Computed values

Crystal  Space group  Case  Theory  Remark  Result
disilicon dinitride oxide  #36  O-site F paired with Si-site P (F_O–P_Si), charge 0, C1 symmetry, atom: the defect's F, with 1 Si as neighbours  PBEsol at r2SCAN's lattice  -  highest single-atom vibrational wavenumber with all other atoms frozen 702 1/cm
Ag  Fm-3m  in shear on (111) along [1-10], other stresses relaxed  PBEsol  not checked against measurements  critical engineering shear strain at the stress peak 12.2 %
interstitial C atom close to the interface between Al2O3 and 4H-SiC(0001)  -  0.7 Å into the amorphous Al2O3 from interface 1, the Si face, (0001), of 4H-SiC against Al2O3, bonded to 1 C + 3 Si at charge +2, bonded to 4 Si at charge -2  HSE06  one site in one model; a metastable level; includes a wider rearrangement of the stack; the defect moves or rebonds away from this site; not converged with the cell's size; this method missed its lab check  (0/-1) charge transition level above the VBM of 4H-SiC 2.10 eV; E_CBM − ε(0/-1) in 4H-SiC 1.04 eV; (0/-1) charge transition level above the VBM of amorphous Al2O3 3.68 eV; trap depth below the conduction band of amorphous Al2O3, 0/-1 transition 1.76 eV; (-1/-2) charge transition level above the VBM of 4H-SiC 1.00 eV; E_CBM − ε(-1/-2) in 4H-SiC 2.13 eV
single-atom Cl adsorbate on free-standing monolayer 2H-WS2 at −2% biaxial strain  -  -  r2SCAN+rVV10  not checked against measurements  neutral defect formation energy referenced to Cl2 gas 0.50 eV
hydrolytic cleavage of the silicon–oxygen bond of the SiO2 model compound SiF3-OSi(OH)3 by H2O in an aqueous medium  -  microsolvated by 2 additional waters, in pure water, associative channel  ωB97M-V/SMD//B3LYP-D4  this method missed its lab check  gas-phase ΔEel part of the activation Gibbs energy at 25 °C -13.8 kJ mol⁻¹; continuum solvation contribution to the Gibbs energy of activation at 25 °C -15.8 kJ mol⁻¹; contribution of the zero-point energy change to the free energy of activation at 25 °C 12.1 kJ mol⁻¹; ΔH‡_thermal (25 °C, excl. ZPE) -6.5 kJ mol⁻¹; −TΔS‡ at 25 °C 58.3 kJ mol⁻¹
monoclinic zirconia  #14  Zr-site Ga paired with Zr-site Si (Ga_Zr–Si_Zr), charge 0, spin 1/2, about C1 symmetry, nucleus: Zr with 7 O at 2.06 to 2.22 Å, 2.22 Å from the atom with the most spin  HSE06  a lower, rearranged state exists  ⁹¹Zr nuclear quadrupole coupling constant (NQCC) -46.8 MHz; nuclear quadrupole coupling asymmetry η 0.41; ∫(ρ↑ − ρ↓) dV over the atom's Voronoi cell -0.013 electrons; local s-channel spin population (PAW-sphere projection) -0.002 electrons; Np↑ − Np↓ in the atom's PAW sphere -0.001 electrons; d contribution to the site's PAW-sphere spin magnetisation -0.008 electrons
ZnO  P63mc  wurtzite structure, in biaxial tension in (10-10), equal strains in the plane, free along its normal  RPBE  not checked against measurements; in r2SCAN an instability sets in before the peak  theoretical biaxial strength at the first true-stress peak 16.2 GPa; engineering strain at the ideal biaxial strength 12 %
hydroxylated (-111) face of monoclinic-phase HfO2 bearing 2.3 terminal and 2.3 bridging OH groups per square nanometer  -  Si atom (bonded to 2 H and N, and to 2 O of the surface) of intact adsorbed SiH3(NEt2), 0.76 nm⁻² coverage  r2SCAN on r2SCAN+rVV10 geometries  -  ground-state q_Bader(Si) 2.93 e; Bader atomic charge q(Si) in the core-hole final state, hole charge counted 2.40 e; extra electrons in the adsorbate's Bader volumes with the core hole relative to the ground state (overestimate of charge transfer) 0.64
HF/H3O⁺ etching step that cleaves the Si-H bond of SiF3-H in aqueous solution  -  3 additional explicit water molecules, 1 M preassociated etchant, associative pathway  ωB97M-V/C-PCM//B3LYP-D4  this method missed its lab check  largest free energy barrier at 25 °C measured from the reactants or any preceding minimum 94.0 kJ mol⁻¹; base-10 logarithm of the per-bond Eyring rate in s⁻¹ at 25 °C and a pre-associated etchant concentration of 1 mol L⁻¹ -3.7
the reaction CH3N(CH3)CH(O)CHN(CH3)CH3* → CH3N(CH2)CHCH(O)N(CH3)CH3* + H* on Co(0001)  -  -  optB88-vdW//rev-vdW-DF2  not checked against measurements  reaction energy with each species adsorbed separately -0.07 eV
BaZrO3-based perovskite alloy with 1 Na on the Ba sublattice and 1 F on the O sublattice per 8 formula units  -  lowest-energy configuration found, zero stress, Amm2, pseudocubic axes a ≤ b ≤ c  LDA  not checked against measurements; its symmetry isn't settled  unit-cell dimension a 4.133 Å; b 4.133 Å; unit-cell dimension c 4.146 Å; cell volume divided by the number of formula units 70.83 Å³; average bond angle at the anions bridging octahedra 169.0 degrees; max(abs(α − 90°), abs(β − 90°), abs(γ − 90°)) 0.1 degrees
cobalt monosilicide  #198  B trapped at a vacancy of Si, B adjacent to 7 Co and 6 Si  r²SCAN  -  net Bader charge of boron -0.17 e; V_Bader(B) 8.5 Å³
Si-Si bond oxidation of SiH3-SiH3 (silicon cluster model) by H2O2 in aqueous solution  -  extra explicit H2O: 4, etchant: 1 mol/L, reaction type: multistep oxidation  DLPNO-CCSD(T)/CBS//B3LYP-D4 plus ωB97M-V/SMD solvation  this method missed its lab check; the change with temperature is unreliable  log10(k_Eyring/s⁻¹) per bond at 80 °C with 1 mol/L etchant -7.5
dissociation of adsorbed H2 into 2 adsorbed H on Ru(0001) precovered with 3.1 N,N'-dimethylacetamidinate per nm²  -  1.59 nm² cell, Me-amd: N,N'-dimethylacetamidinate  RPBE//rev-vdW-DF2  an adsorbed state may be short-lived; no saddle was found on the path; the top lies below the separated reactants or products  maximum energy along the proposed reaction path, relative to the adsorbed reactant -0.01 eV
aluminum nitride  -  interstitial O atom (O_i), net spin moment: 0 μB for charge 0, 1 μB for charge -1  HISS  one charge is never the lowest (negative U); such values missed their lab check  lattice relaxation energy in charge state 0, starting from the relaxed structure of charge state -1 3.17 eV
clean Ir(111)  -  band of the antisymmetric deformation of CH3 bonded to N (mixed with the umbrella of CH3 bonded to N; the higher in wavenumber of 2 such; 16 modes per cell) at the reacting site after the step Ti(NMe2)4 → Ti(NMe2)3* + NMe2*, supercell cross-section 1.0 nm²  PBEsol  such values missed their lab check in r2SCAN+rVV10; the product may have lower forms  intensity-weighted mean harmonic frequency 1403 1/cm